clean (001) surface of C54-type TiSi2, reaction MoO2Cl2 → MoO2Cl* + Cl* at a full inhibitor layer of butylphosphonic acid (bound by BuPO3H2 → PC4H10O3* + H*; 3.8 per nm²), less one molecule per cell,, 1.57 nm² supercell
functional: rev-vdW-DF2//r²SCAN+rVV10
remark: not checked against measurements; the slab has a lower form
E(adsorbed products) − E(separated reactants): -3.20 eV

amorphous HfO2 film surface with an areal OH density of 6.7/nm², reaction O-H* + Mo(NtBu)2(NMe2)2 → O-Mo(NtBu)2(NMe2)* + HNMe2 (Mo(NtBu)2(NMe2)2 = bis(tert-butylimido)bis(dimethylamido)molybdenum), 2.39 nm² supercell
functional: r²SCAN+rVV10
remark: one patch of a glass that a learned potential made
dTS(H–N) of the bond formed in the reaction: 1.44 Å
dTS(Mo–O) of the bond formed in the reaction: 2.19 Å
O–H separation at the saddle point for the bond that breaks: 1.11 Å
Mo–N separation at the saddle point for the bond that breaks: 2.13 Å
TS imaginary frequency (lower bound): 553 1/cm
ZPE(TS) − ZPE(separated reactants): 0.04 eV

germanium (100) surface, 2×1 dimer reconstruction, with one hydrogen atom on each dimer atom, reaction MoO2Cl2 → MoO2Cl2* (in which the surface's Ge-Ge bond parts), lateral cell area 1.28 nm², under 10 Pa of gas
functional: transition-state theory on HSE06-D3(BJ)//r²SCAN+rVV10
remark: r2SCAN+rVV10 missed its lab check on sticking probabilities; the product can fall back, so it assumes a further step that takes 1 s; with estimated vibrations
log10(r_net / s⁻¹) per site at 150 °C, competing reactions neglected: -10.1
log10(r_net / s⁻¹) per site at 250 °C, competing reactions neglected: -8.3
log10(r_net / s⁻¹) per site at 350 °C, competing reactions neglected: -8.0
log10(r_net / s⁻¹) per site at 450 °C, competing reactions neglected: -8.7

pristine TiN(100), bis(cyclopentadienyl)nickel adsorbed on a full inhibitor layer of aniline (bound by aniline → C6H6N* + ½ H2; 4.5 per nm²), less one molecule per cell,, lateral cell area 1.78 nm², under 10 Pa of gas
functional: transition-state theory on rev-vdW-DF2//r²SCAN+rVV10
remark: not checked against measurements; with estimated vibrations
lg θeq for molecular adsorption at 250 °C, with no reactions considered: -7.7

non-crystalline RuO2 skin on Ru(0001) carrying 3.8 OH groups per nm² (native oxide of ruthenium, modelled), reaction O-H* + MoO2Br2 → O-MoO2Br* + HBr, lateral cell area 1.57 nm², under 10 Pa of gas
functional: transition-state theory on rev-vdW-DF2//r²SCAN+rVV10
remark: not checked against measurements; its electronic state is in doubt; one patch of a glass that a learned potential made; the product isn't quite the equation's
Ea for desorption of the gaseous product (Arrhenius, 250 °C): 0.48 eV
base-10 logarithm of the product desorption rate constant in s⁻¹ at 250 °C: 10.1

bare Mo(110), reaction C8H17S* + H2 → OctSH + H* at a full inhibitor layer of 1-octanethiol (bound by OctSH → C8H17S* + ½ H2; 5.9 per nm²), 1.54 nm² cell
functional: r²SCAN+rVV10
QTAIM charge of the reacting S atom at the transition state: -0.47 e

Cu(111) (clean surface), reaction HfCl4 → HfCl3* + Cl* at a full inhibitor layer of octylphosphonic acid (bound by OctPO3H2 → PC8H18O3* + ½ H2; 5.4 per nm²), less one molecule per cell,, lateral cell area 1.48 nm², under 10 Pa of gas
functional: transition-state theory on rev-vdW-DF2//r²SCAN+rVV10
remark: not checked against measurements; from a constrained structure, not a true saddle; the inhibitors move aside, over an unknown barrier; the reference layer relaxed to a lower form; the top may be a constrained point on the way into the layer; with estimated vibrations
log10(r_net / s⁻¹) per site at 150 °C, competing reactions neglected: -17.3
log10(r_net / s⁻¹) per site at 250 °C, competing reactions neglected: -13.9
log10(r_net / s⁻¹) per site at 350 °C, competing reactions neglected: -11.6

Ru(0001) surface covered by a quarter monolayer of oxygen on hcp sites in a (2×2) pattern, reaction [C4H9S]* + Ru(EtCp)2 → EtCp* + [C4H9S]Ru(EtCp) (Ru(EtCp)2 = bis(ethylcyclopentadienyl)ruthenium) at a full inhibitor layer of butanethiol (bound by BuSH → C4H9S* + ½ H2; 5.7 per nm²), 1.76 nm² supercell
functional: rev-vdW-DF2//r²SCAN+rVV10
remark: not checked against measurements; a surface atom is drawn up, over an unknown barrier; from a constrained structure, not a true saddle
transition-state energy referenced to the reactants at infinite separation: 7.74 eV
activation barrier from the adsorbed state: 8.19 eV

W(110) (clean surface), WF6 adsorbed on a full inhibitor layer of aniline (bound by aniline → C6H6N* + ½ H2; 2.7 per nm²), 1.48 nm² supercell
functional: transition-state theory on r²SCAN+rVV10
remark: not checked against measurements; the adsorbed precursor is ionized, so this holds only at about one per cell; with estimated vibrations
activation energy of non-dissociative desorption at 400 °C (Arrhenius): 1.05 eV
log10 of the pre-exponential for desorption of the adsorbed molecule without reaction, in s⁻¹, at 400 °C: 15.5
log10 of the molecular desorption rate constant in s⁻¹ at 250 °C: 5.3
log10 of the molecular desorption rate constant in s⁻¹ at 400 °C: 7.6
log10 of the molecular desorption rate constant in s⁻¹ at 550 °C: 9.0

amorphous Al2O3 film surface with an areal OH density of 7.2/nm², reaction O-H* + MoO2(acac)2 → O-MoO2(acac)* + Hacac (MoO2(acac)2 = bis(acetylacetonato)dioxomolybdenum) at a full inhibitor layer of acetic acid (bound by AcOH + OH* → C2H3O2* + H2O; 5.4 per nm²), less one molecule per cell,, 1.11 nm² supercell
functional: HSE06-D3(BJ)//r²SCAN+rVV10
remark: not checked against measurements; one patch of a glass that a learned potential made; the inhibitors move aside, over an unknown barrier; the reference layer relaxed to a lower form; the slab has a lower form
transition-state energy referenced to the reactants at infinite separation: 1.35 eV
activation barrier from the adsorbed state: 2.56 eV
E(adsorbed products) − E(separated reactants): 1.10 eV
ΔE_rxn (separated reactants → separated products): -0.17 eV

amorphous SiO2 film surface with an areal OH density of 4.1/nm², reaction O-H* + Ru(acac)3 → O-Ru(acac)2* + Hacac (Ru(acac)3 = tris(acetylacetonato)ruthenium) at a full inhibitor layer of acetic acid (bound by AcOH + OH* → C2H3O2* + H2O; 3.4 per nm²), less one molecule per cell,, lateral cell area 1.45 nm², under 10 Pa of gas
functional: transition-state theory on r²SCAN+rVV10
remark: not checked against measurements; from a constrained structure, not a true saddle; one patch of a glass that a learned potential made; the slab has a lower form; the top may be a constrained point on the way into the layer; with estimated vibrations
log10 of the reactive sticking probability at 250 °C: -14.1

Si0.5Ge0.5(100) with OH on each dimer's Si and H on its Ge, on alternate sides of the row, reaction O-H* + Hf(NMe2)4 → O-Hf(NMe2)3* + HNMe2 (Hf(NMe2)4 = tetrakis(dimethylamido)hafnium), lateral cell area 1.22 nm², under 10 Pa of gas
functional: transition-state theory on optB88-vdW//r²SCAN+rVV10
remark: r2SCAN+rVV10 missed its lab check on sticking probabilities; an upper limit; no saddle was found; one random arrangement of the alloy
log10 of the reactive sticking probability at 250 °C: 0.0

amorphous Si3N4 with F and NH surface densities of 4.3 and 4.3 nm⁻², respectively, reaction F* + Hf(OtBu)4 → OtBu* + HfF(OtBu)3 (Hf(OtBu)4 = tetrakis(tert-butoxo)hafnium), lateral cell area 1.16 nm², under 10 Pa of gas
functional: transition-state theory on rev-vdW-DF2//r²SCAN+rVV10
remark: this method missed its lab check on sticking probabilities; crowded by its periodic images; its edge-sharing tetrahedra may be unusually reactive; one patch of a glass that a learned potential made; the slab has a lower form; with estimated vibrations
log10(k/s⁻¹) from the adsorbed state at 250 °C: -0.9

amorphous Si2N2O with 1.7 NH2, 3.4 OH and 3.4 NH per nm², tetrakis(dimethylamido)hafnium adsorbed on a full inhibitor layer of (dimethylamino)trimethylsilane (bound by SiMe3(NMe2) + H* → SiC3H9* + C2H7N; 2.5 per nm²), 1.18 nm² cell
functional: HSE06-D3(BJ)//r²SCAN+rVV10
remark: not checked against measurements; one patch of a glass that a learned potential made; the slab has a lower form
adsorption energy of the intact molecule, negative when bound: -0.71 eV

hydroxyl-covered hexagonal La2O3(0001) (OH coverage 10.0 nm⁻²), reaction O-H* + MoCl5 → O-MoCl4* + HCl at a full inhibitor layer of aniline (bound by aniline + OH* → C6H6N* + H2O; 3.3 per nm²), 1.20 nm² supercell
functional: rev-vdW-DF2//r²SCAN+rVV10
remark: not checked against measurements; a surface atom is drawn up, over an unknown barrier; from a constrained structure, not a true saddle; the adsorbed precursor is ionized, so this holds only at about one per cell; the reference layer relaxed to a lower form; the slab has a lower form; the surface has many forms, and lower ones may exist; the true top may be higher
activation barrier from the adsorbed state: 1.15 eV